Formula, Space group, System, Method, Atoms-in-molecules (AIM) charge of one oxygen atom 1.0 Å from the defect's center [e], Atoms-in-molecules (AIM) charge of one oxygen atom 1.7 Å from the defect's center [e], Atoms-in-molecules (AIM) charge of one oxygen atom 2.4 Å from the defect's center [e], Atoms-in-molecules (AIM) charge of one oxygen atom 2.5 Å from the defect's center [e], Atoms-in-molecules (AIM) charge of one oxygen atom 2.7 Å from the defect's center [e], "O Bader charge (mean of 2 atoms, 2.9 Å from defect centre) [e]"
monoclinic HfO2, "P21/c, monoclinic", "Al(Hf)-Ta(Hf) associate, charge 0", DFT (r2SCAN), -1.35, -1.25, -1.43, -1.25, -1.43, -1.36